Calculated properties

Ru2CuAl in Pmmm, orthorhombic / PET-OMAD-S (machine-learned potential) / lowest Γ-point phonon frequency excluding acoustic modes (imaginary reported as negative): 144.0 cm⁻¹
Sr4SeS3 in Cmmm, orthorhombic / LDA+SOC / E_f: -2.27 eV atom⁻¹
VSnPtSe6 in Cm, monoclinic / optB86b-vdW / mean density of states in a window of roughly ±0.2 eV centred on EF: 0.486 states/eV per atom / spin polarization P close to the Fermi level: 68.76 % / maximum spin magnetic moment on a single atom: 1.341 Bohr magnetons
Au2In2Sb in P-3m1, trigonal / HSE06 / average volume per atom: 24.2 A^3/atom
Ca2SbH in P4/nmm, tetragonal / PET-MAD-S 1.6 (machine-learned potential) / average volume per atom: 22.8 A^3/atom
Ca2La4CoNi3 in Cm, monoclinic, (001) in-plane biaxial strain of +2% / HSE06 / mean density of states in a window of roughly ±0.2 eV centred on EF: 0.688 states/eV per atom / strain energy Es: 5.207 meV atom⁻¹ / average in-plane stress (σxx + σyy)/2 (tensile > 0): 1.436 GPa
ScRh2Ni in P4/mmm, on the lattice of ScRh2Pt / PBEsol / magnetization M: 0.00 μB/atom
KHgBiF6 in P-6, hexagonal / SevenNet-l3i5 (machine-learned potential) / lowest Γ-point phonon frequency excluding acoustic modes (imaginary reported as negative): 12.59 cm⁻¹
Y2Co4AlGa3 in Amm2, orthorhombic, with the lattice vectors of Y2Rh4AlGa3 / PBEsol / mean density of states in a window of roughly ±0.2 eV centred on EF: 0.670 states/eV per atom
Al3InSi2S2 in C2, monoclinic / r2SCAN / mean interatomic distance between aluminum and its 4 nearest neighbouring atoms: 2.414 angstrom / mean interatomic distance between indium and its 4 nearest neighbouring atoms: 2.616 angstrom
Ca3AlGa2Si2NbO14 in C2, monoclinic, -0.5% strain applied along the [100] axis / PBEsol (remark: without LO-TO splitting) / highest phonon wavenumber at q = 0 (without LO–TO splitting): 974 cm⁻¹
Sc4Co in I4/m, tetragonal / PBEsol / B0: 66 GPa